Computed values

- LiBi2PaO6 (#14): DFT (r2SCAN) calculated smallest same-k valence-to-conduction gap with SOC 3.15 eV
- CaBi2O3(TeO3) (#146): DFT (r2SCAN) calculated smallest same-k valence-to-conduction gap with SOC 2.60 eV
- Rb3Cd2SbO6 (#12): DFT (r2SCAN) calculated smallest same-k valence-to-conduction gap with SOC 2.48 eV
- Ca8AuP5 (#82): DFT (r2SCAN) calculated smallest same-k valence-to-conduction gap with SOC 1.26 eV
- SrPt2S3 (#92): DFT (r2SCAN) calculated smallest same-k valence-to-conduction gap with SOC 1.70 eV
- Ac3AlS6 (#36): r2SCAN+rVV10 calculated smallest same-k valence-to-conduction gap with SOC 2.79 eV
- SrInSnH (#156): r2SCAN+rVV10 calculated smallest same-k valence-to-conduction gap with SOC 0.80 eV
- MgPo2 (#205): r2SCAN+rVV10 calculated smallest same-k valence-to-conduction gap with SOC 0.47 eV
- YAgTeSe (#4): r2SCAN+rVV10 calculated smallest same-k valence-to-conduction gap with SOC 0.99 eV
- RbKThCl6 (#163): r2SCAN+rVV10 calculated smallest same-k valence-to-conduction gap with SOC 5.23 eV
- α-CsReO4 (#141): DFT (r2SCAN) calculated smallest same-k valence-to-conduction gap with SOC 4.81 eV
- Tl2YAcS4 (#10): r2SCAN+rVV10 calculated smallest same-k valence-to-conduction gap with SOC 2.11 eV
- CeMgPa2O8 (#119): DFT (r2SCAN) calculated smallest same-k valence-to-conduction gap with SOC 2.23 eV
- K2HgSnI4 (#12): r2SCAN+rVV10 calculated smallest same-k valence-to-conduction gap with SOC 2.15 eV
- BiMgF5 (#14): DFT (r2SCAN) calculated smallest same-k valence-to-conduction gap with SOC 5.01 eV
- Tl2TeBr2Cl4 (I4/m): r2SCAN+rVV10 calculated smallest same-k valence-to-conduction gap with SOC 2.63 eV
- SrTaO2N (C2221): DFT (r2SCAN) calculated smallest same-k valence-to-conduction gap with SOC 1.41 eV; vs experiment: SrTaO2N (perovskite, I4/mcm): optical gap 2.1 eV (powder, 298 K, diffuse reflectance onset)
- Na2CaPbO4 (#10): DFT (r2SCAN) calculated smallest same-k valence-to-conduction gap with SOC 1.67 eV
- Ac2SiI2 (#166): r2SCAN+rVV10 calculated smallest same-k valence-to-conduction gap with SOC 0.51 eV
- YAuOSe (#67): DFT (r2SCAN) calculated smallest same-k valence-to-conduction gap with SOC 0.72 eV
- GaTa(PO4)2(SO4) (Cc): DFT (r2SCAN) calculated smallest same-k valence-to-conduction gap with SOC 3.95 eV
- NH4I3 (Pnma): r2SCAN+rVV10 calculated smallest same-k valence-to-conduction gap with SOC 1.79 eV
- BiPtO3 (#11): DFT (r2SCAN) calculated smallest same-k valence-to-conduction gap with SOC 1.00 eV
- RbThSe2F (#11): r2SCAN+rVV10 calculated smallest same-k valence-to-conduction gap with SOC 2.90 eV